First-principles data

r2SCAN and r2SCAN+rVV10 gives NbSeBr3 (space group P2/c) a frequency of the highest polar LO mode of 336 cm^-1.
DFT (r2SCAN) gives brownmillerite Ba2In2O5 (remark: signs depend on the cell's orientation) a piezoelectric coefficient d15 of -7.9 pC/N, a piezoelectric coefficient d24 of -2.0 pC/N, a piezoelectric coefficient d31 of -6.6 pC/N, a piezoelectric coefficient d32 of 0.9 pC/N and a piezoelectric coefficient d33 of 5.1 pC/N.
DFT (r2SCAN) predicts that ZrOS (space group P2_13) (evaluated at temperature T = 300 K) has a phonon thermal conductivity (κph) of 9.1 W/m-K, a κL (isotopically pure) of 9.4 W/m-K, a κL at 100 nm grain size of 6.0 W/m-K, a lattice thermal diffusivity αL of 4.2 mm²/s, a CV/V of 2.19 MJ/(m³ K) and a heat-capacity-weighted relative anharmonic linewidth (% of phonon frequency) of 0.76.
r2SCAN+U predicts that Fe2GeO4 (space group I4_1/a) has a phonon free energy at 50 K of 66 meV per atom, a phonon free energy at 100 K of 65 meV per atom, a phonon free energy at 200 K of 57 meV per atom, a phonon free energy at 298 K of 42 meV per atom, a phonon free energy at 600 K of -41 meV per atom and a phonon free energy at 1000 K of -207 meV per atom.
DFT (r2SCAN) gives BiB2O4(OH) (space group P3_1) (evaluated at temperature T = 300 K) a frequency ω at which the normalized cumulative κL reaches 50% of 106 cm^-1 and a frequency ω at which the normalized cumulative κL reaches 90% of 506 cm^-1.
HSE06+SOC gives holes in the valence band of PtSi3P2 (space group P1) a Seebeck coefficient α for a doping density of 1e+18/cm³ at 600 K of 575 μV/K, a Seebeck coefficient α for a doping density of 1e+19/cm³ at 600 K of 380 μV/K, a Seebeck coefficient α for a doping density of 1e+20/cm³ at 600 K of 206 μV/K and a Seebeck coefficient α for a doping density of 1e+21/cm³ at 600 K of 81 μV/K.
HSE06+SOC gives holes in WO3 (space group Pbcn) a Seebeck coefficient α for a doping density of 1e+18/cm³ at 900 K of 871 μV/K, a Seebeck coefficient α for a doping density of 1e+19/cm³ at 900 K of 673 μV/K, a Seebeck coefficient α for a doping density of 1e+20/cm³ at 900 K of 474 μV/K and a Seebeck coefficient α for a doping density of 1e+21/cm³ at 900 K of 277 μV/K.
PBEsol on HSE06 bands+SOC predicts that holes in the valence band of greenockite (CdS) has a carrier drift mobility (300 K) of 28 cm2/V·s, a density-of-states-weighted mobility at 300 K of 45 cm2/V·s, a diffusion coefficient D at 300 K of 0.72 cm²/s, a momentum relaxation time at 300 K of 20 fs, a percent of resistivity from LA and TA phonons (rounded to the nearest 5%) of 10 and a 300 K effective mass for conductivity calculations of 1.3 m0.
DFT (r2SCAN) predicts that Ba4Sn3O10 (space group Cmce) has an electron polaron coupling constant α of 2.67, a stabilisation energy of the electron polaron of 117 meV, an electron polaron effective mass of 0.68 m0 and a ⟨ħω_LO⟩ of 42 meV.
r2SCAN+rVV10 and r2SCAN gives AgGaSnSe4 (space group I-4) a wavenumber of the most intense infrared band of 227 cm^-1, an intensity of the strongest infrared line of 388 km/mol, a total IR intensity of 1077 km/mol and a frequency of the highest polar LO mode of 261 cm^-1.
HSE06+SOC gives conduction electrons in Cu2Al2Se3S (space group C2) a maximum S²σ/τ at 300 K of 3.2 ×10¹⁰ W/(m K² s), a maximum S²σ/τ at 600 K of 13 ×10¹⁰ W/(m K² s) and a maximum S²σ/τ at 900 K of 28 ×10¹⁰ W/(m K² s).
DFT (r2SCAN) gives TaSi2 (space group I4/mmm) a Drude plasma frequency of 5.9 eV, an rms Fermi velocity of 0.86 ×10⁶ m/s, a logarithmic average phonon frequency ω_log of 26 meV, a λ-weighted rms phonon frequency √⟨ω²⟩ of 31 meV, a λ⟨(ħω)²⟩ of 300 meV² and a phonon energy at which the cumulative electron-phonon coupling λ(ω) reaches half its total of 32 meV. Experimentally, TaSi2 (P6222) has a plasma energy of 2.6 eV (optical).
r2SCAN+U predicts that ZnFeO(PO4) (space group Cc) has a P–O nearest-neighbor distance of 1.53 Å, a Zn–O nearest-neighbor distance of 1.85 Å and a Fe–O nearest-neighbor distance of 1.88 Å.
r2SCAN+SOC gives conduction electrons in HoNiSb (space group F-43m) (remark: The undoped crystal's own electrons and holes change the coefficient by 10 μV/K or more up to 10¹⁹ per cm³ at 600 K and up to 10²⁰ at 900 K, and the second set's often at heavier doping and lower temperature too. Those values, of which some even have their sign reversed, hang on the gap, and on giving electrons and holes the same relaxation time. In the DFT code and without spin-orbit coupling, HSE06 gives these bands a gap of 0.44 eV) a Seebeck coefficient α for a doping density of 1e+18/cm³ at 600 K of -14 μV/K, a Seebeck coefficient α for a doping density of 1e+19/cm³ at 600 K of -371 μV/K, a Seebeck coefficient α for a doping density of 1e+20/cm³ at 600 K of -291 μV/K and a Seebeck coefficient α for a doping density of 1e+21/cm³ at 600 K of -111 μV/K.
hybrid DFT (HSE06) predicts that O 1s core electrons in monoclinic GaAlO3 (space group C2/m) has a VBM-referenced binding energy (BE) of 527.46 eV.
PBEsol+U predicts that Ag3IrF7 (space group Cm) has a longitudinal piezoelectric e constant maximised over direction of 0.50 C/m², a hydrostatic charge coefficient dh (absolute value) of 6.0 pC/N, a largest squared electromechanical coupling coefficient for thickness vibration of 4.7 %, a thin-film piezo coefficient e31f (max.) of 0.42 C/m² and a maximum piezoelectric energy-harvesting figure of merit (FOM) of 2.1 GPa.
r2SCAN+SOC predicts that ordered HgTe0.8Se0.2 (space group R3m) (remark: The undoped crystal's own electrons and holes change the coefficient by 10 μV/K or more up to 10¹⁹ per cm³ at 300 K, up to 10²⁰ at 600 K and up to 10²⁰ at 900 K, and the second set's often at heavier doping and lower temperature too. Those values, of which some even have their sign reversed, hang on the overlap, and on giving electrons and holes the same relaxation time. r2SCAN can close a real gap. HSE06 gives these bands a gap of 0.01 eV) has an intrinsic carrier concentration ni at T = 300 K of 4.9e+18 per cm³, an intrinsic carrier concentration ni at T = 600 K of 1.7e+19 per cm³ and an intrinsic carrier concentration ni at T = 900 K of 3.4e+19 per cm³.
DFT (r2SCAN) gives Bi2Si3O9 (space group P6_3/m) (evaluated at temperature T = 600 K) a frequency ω at which the normalized cumulative κL reaches 50% of 41 cm^-1 and a frequency ω at which the normalized cumulative κL reaches 90% of 314 cm^-1.
DFT (r2SCAN) gives BaIrIn2 (space group Cmcm) a percentage change in lattice constant a for a volume change of 1% of 0.14, a percentage b-axis strain at 1% volumetric strain of 0.72 and a linear strain along c (%) per 1% increase in volume of 0.14.
r2SCAN+U+rVV10 and HSE06 predicts that CrGe2F6 (space group C2/c) has a static dielectric constant of 7.3.
HSE06+SOC predicts that conduction electrons in rhombohedral double perovskite Ba2BiSbO6 has a (PF/τ)_max (300 K, abs(S) ≥ 100 μV/K) of 9.0 ×10¹⁰ W/(m K² s).
r2SCAN+SOC predicts that holes in the valence band of InAlS3 (space group Cmc2_1) has a maximum S²σ/τ at 300 K of 14 ×10¹⁰ W/(m K² s), a maximum S²σ/τ at 600 K of 36 ×10¹⁰ W/(m K² s) and a maximum S²σ/τ at 900 K of 53 ×10¹⁰ W/(m K² s).
HSE06+SOC gives holes in AgVF6 (space group P42/mcm) a Seebeck coefficient α for a doping density of 1e+18/cm³ at 300 K of 733 μV/K, a Seebeck coefficient α for a doping density of 1e+19/cm³ at 300 K of 535 μV/K, a Seebeck coefficient α for a doping density of 1e+20/cm³ at 300 K of 340 μV/K and a Seebeck coefficient α for a doping density of 1e+21/cm³ at 300 K of 159 μV/K.
r2SCAN+U predicts that Ba7MnFe6F34 (space group C2/m) (remark: without LO-TO splitting) has a maximum zone-center phonon frequency (no LO-TO splitting) of 562 cm^-1.